| compound | space group | theory | result |
|---|---|---|---|
| Sn3(SO4)2(SeO4)4 | P-3 | r²SCAN+rVV10 | CB to CB+1 separation ΔE at the CBM k-point 0.31 eV; minimum splitting between the top two valence bands near the VBM 0.00 eV; smallest principal effective mass of holes 36.58 mₑ; maximum eigenvalue of the hole effective-mass tensor 40.71 mₑ; energy separation between the VBM and the opposite-spin valence band edge 0.00 eV; energy separation to the next band at the valence band maximum 0.08 eV |
| HgAl2O4 | Fd-3m | r²SCAN+rVV10 | CB to CB+1 separation ΔE at the CBM k-point 3.06 eV; minimum splitting between the top two valence bands near the VBM 0.00 eV; smallest principal effective mass of holes 1.15 mₑ; maximum eigenvalue of the hole effective-mass tensor 1.15 mₑ; energy separation between the VBM and the opposite-spin valence band edge 0.00 eV; energy separation to the next band at the valence band maximum 0.00 eV |
| Cs3AuI2 | P4/mmm | r²SCAN+rVV10 | CB to CB+1 separation ΔE at the CBM k-point 1.90 eV; minimum splitting between the top two valence bands near the VBM 0.94 eV; smallest principal effective mass of holes 0.82 mₑ; maximum eigenvalue of the hole effective-mass tensor 0.96 mₑ; energy separation between the VBM and the opposite-spin valence band edge 0.00 eV; energy separation to the next band at the valence band maximum 1.04 eV |
| CaAs2O6 | P-31m | r²SCAN+rVV10 | CB to CB+1 separation ΔE at the CBM k-point 1.70 eV; minimum splitting between the top two valence bands near the VBM 0.02 eV; smallest principal effective mass of holes 3.51 mₑ; maximum eigenvalue of the hole effective-mass tensor 8.12 mₑ; energy separation between the VBM and the opposite-spin valence band edge 0.00 eV; energy separation to the next band at the valence band maximum 0.22 eV |
| AlGeO2(AsO4) | P1 | r²SCAN+rVV10 | CB to CB+1 separation ΔE at the CBM k-point 3.58 eV; minimum splitting between the top two valence bands near the VBM 0.31 eV; smallest principal effective mass of holes 3.81 mₑ; maximum eigenvalue of the hole effective-mass tensor 21.03 mₑ; energy separation between the VBM and the opposite-spin valence band edge 0.00 eV; energy separation to the next band at the valence band maximum 0.75 eV |
| YSnF7 | P21 | r2SCAN | CB to CB+1 separation ΔE at the CBM k-point 0.97 eV; minimum splitting between the top two valence bands near the VBM 0.00 eV; smallest principal effective mass of holes 8.73 mₑ; energy separation between the VBM and the opposite-spin valence band edge 0.00 eV; energy separation to the next band at the valence band maximum 0.12 eV |
| CaBi2O4 | P42/mbc | r2SCAN | CB to CB+1 separation ΔE at the CBM k-point 0.08 eV; minimum splitting between the top two valence bands near the VBM 0.00 eV; smallest principal effective mass of holes 2.12 mₑ; maximum eigenvalue of the hole effective-mass tensor 4.00 mₑ; energy separation between the VBM and the opposite-spin valence band edge 0.00 eV; energy separation to the next band at the valence band maximum 0.00 eV |
| InBrCl2 | C2/c | r²SCAN+rVV10 | CB to CB+1 separation ΔE at the CBM k-point 0.26 eV; minimum splitting between the top two valence bands near the VBM 0.00 eV; smallest principal effective mass of holes 2.24 mₑ; maximum eigenvalue of the hole effective-mass tensor 11.13 mₑ; energy separation between the VBM and the opposite-spin valence band edge 0.00 eV; energy separation to the next band at the valence band maximum 0.03 eV |
| weberite-type Gd3NbO7 | Cmcm | r²SCAN+rVV10 | CB to CB+1 separation ΔE at the CBM k-point 0.04 eV; minimum splitting between the top two valence bands near the VBM 0.05 eV; smallest principal effective mass of holes 1.18 mₑ; maximum eigenvalue of the hole effective-mass tensor 3.97 mₑ; energy separation between the VBM and the opposite-spin valence band edge 0.00 eV; energy separation to the next band at the valence band maximum 0.08 eV |
| BeGeTeO6 | P42nm | r²SCAN+rVV10 | CB to CB+1 separation ΔE at the CBM k-point 1.52 eV; minimum splitting between the top two valence bands near the VBM 0.52 eV; smallest principal effective mass of holes 1.17 mₑ; maximum eigenvalue of the hole effective-mass tensor 1.82 mₑ; energy separation between the VBM and the opposite-spin valence band edge 0.00 eV; energy separation to the next band at the valence band maximum 0.86 eV |
| ScGaTeO6 | P321 | r²SCAN+rVV10 | CB to CB+1 separation ΔE at the CBM k-point 0.39 eV; minimum splitting between the top two valence bands near the VBM 0.00 eV; smallest principal effective mass of holes 6.60 mₑ; maximum eigenvalue of the hole effective-mass tensor 13.96 mₑ; energy separation between the VBM and the opposite-spin valence band edge 0.00 eV; energy separation to the next band at the valence band maximum 0.00 eV |
| LiNbO3-type LiTaO3 | - | r²SCAN+rVV10 | CB to CB+1 separation ΔE at the CBM k-point 0.00 eV; minimum splitting between the top two valence bands near the VBM 0.00 eV; smallest principal effective mass of holes 2.82 mₑ; maximum eigenvalue of the hole effective-mass tensor 3.28 mₑ; energy separation between the VBM and the opposite-spin valence band edge 0.00 eV; energy separation to the next band at the valence band maximum 0.03 eV |